Within r2SCAN meta-GGA, a Ga atom (bonded to 5 O; 3.28 Å from the defect) at an O vacancy holding one H (charge -1; as H on metal; the missing O was bonded to 3 In and 1 Zn; nearest metals Zn at 1.5 Å, Zn at 1.7 Å, Zn at 1.8 Å, Zn at 2.4 Å and Zn at 3.2 Å) in InGaZnO4 (amorphous) (remark: such values missed their lab check; a learned potential made the glass; metals trap two of the electrons, and in HSE06 such forms are almost never as stable as charge +1; includes a lasting rearrangement of the glass) is found to have a quadrupole coupling C_Q of ⁷¹Ga of -19.2 MHz and a field-gradient asymmetry η of 0.14.